Simulation summary

- AgIn5Te8 [P-42m], gap: HSE06, wavelength: 589, thickness: 500: r²SCAN+rVV10 calculated Kane parameter E_p for the transition across the lowest direct bandgap 3.40 eV
- O1 Zn1 Zr6 [P-1], (201) face: DFT (r2SCAN) (remark: perhaps lowered by a distortion) surface energy per unit area 1.7 J m⁻²
- Cu3 F6 K1 O8 P3 [C2/c]: r²SCAN+U+rVV10 ρ 3.54 g/cm³, energy relative to competing phases 30 meV atom⁻¹
- LiGaSi [F-43m]: Boltzmann equation in r²SCAN r2SCAN BTE coherent share of κ_lat at 300 K 1.38 %, κ_ph anisotropy ratio (max/min, 300 K, r2SCAN-BTE) 1.00, r2SCAN BTE phonon thermal conductivity κ_ph in the direction of poorest heat conduction at 300 K 11.38 W/m-K, average phonon broadening relative to mode frequency at 300 K from the BTE with the r2SCAN functional 1.39 %, directionally averaged lattice thermal conductivity κ_L at 300 K from the r2SCAN phonon BTE 11.38 W/m-K
- Be2 Cu1 Ga1 S4 [I-42m], temperature: 300: hybrid DFT (HSE06) component of the lattice thermal conductivity tensor along c at 300 K (DFT-HSE06, BTE) 17.08 W/m-K
- Cl1 Ge2 La3 [C2/m], (131) face: DFT (r2SCAN) workfunction 3.3 eV
- As1 Sb2 Te1 [R-3m]: r²SCAN+rVV10 G 11 GPa, Young modulus 31 GPa
- Lu2MgS4 [Pnma]: hybrid DFT (HSE06) calculated electronic band gap 3.5 eV
- Zr4FePt [I422]: r²SCAN, with independent particles imaginary refractive index k of the film at 365 nm 2.69, film n at 365 nm 2.05
- calcium zirconium borate (CaZr(BO3)2) [R-3]: DFT (r2SCAN) phonon thermal conductivity κ_ph in the direction where it is highest, from the Boltzmann equation with r2SCAN at 300 K 7.94 W/m-K
- Mg3 Te4 Zn1 [P-43m]: phonons at Γ and the response to a field (r²SCAN+rVV10) ε_static as supplied to AMSET 8.0, effective polar-optical-phonon (POP) energy 32 meV
- HfMoTc [Cmcm]: r²SCAN+rVV10 volume per atom 17 Å³/atom
- CdAlAsSe [Pmm2]: r²SCAN+rVV10 G 25 GPa, Young modulus 67 GPa
- Ba1 Cu1 S3 Sc1 [Cmcm]: Boltzmann equation in r²SCAN r2SCAN BTE coherent share of κ_lat at 300 K 5.78 %, κ_ph anisotropy ratio (max/min, 300 K, r2SCAN-BTE) 1.81, r2SCAN BTE phonon thermal conductivity κ_ph in the direction of poorest heat conduction at 300 K 2.38 W/m-K, average phonon broadening relative to mode frequency at 300 K from the BTE with the r2SCAN functional 2.18 %, directionally averaged lattice thermal conductivity κ_L at 300 K from the r2SCAN phonon BTE 3.16 W/m-K
- Nd1 Si4 Sr1 [I-4m2]: isotropic Eliashberg theory in r²SCAN isotropic Eliashberg T_c 2.1 K
- TiCuGa2 [P4/mmm]: DFT (r2SCAN) volume per atom 14 Å³/atom
- Nb2 O9 Sr4 [P21/c]: hybrid DFT (HSE06) magnetic moment per atom 0.0 μB/atom
- Ti3SnN [Cmcm]: DFT (r2SCAN) compression modulus 148 GPa
- α-Y2Si2O7 [P-1], (100) surface: DFT (r2SCAN) surface energy per unit area 0.8 J m⁻²
- CaMg2As2 [P-3m1]: r²SCAN+rVV10 with the gap of HSE06, with independent particles maximum refractive index over all polarization directions at a wavelength of 1550 nm 2.89
- Mg3 Se2 Te1 [Cc], (33-1) face: DFT (r2SCAN) surface energy per unit area 0.5 J m⁻²
- Al3 In1 Te4 [P63mc]: DFT (r2SCAN) G 11 GPa, Young modulus 28 GPa
- InSn4Te5 [R-3m]: DFT (r2SCAN) compression modulus 43 GPa
- chalcopyrite magnesium germanium arsenide: Boltzmann equation in r²SCAN+rVV10 r2SCAN BTE coherent share of κ_lat at 300 K 1.03 %, κ_ph anisotropy ratio (max/min, 300 K, r2SCAN-BTE) 1.12, r2SCAN BTE phonon thermal conductivity κ_ph in the direction of poorest heat conduction at 300 K 14.29 W/m-K, average phonon broadening relative to mode frequency at 300 K from the BTE with the r2SCAN functional 0.64 %, direction-averaged lattice thermal conductivity κ_L at 300 K from dispersion-corrected r2SCAN 14.8 W/m-K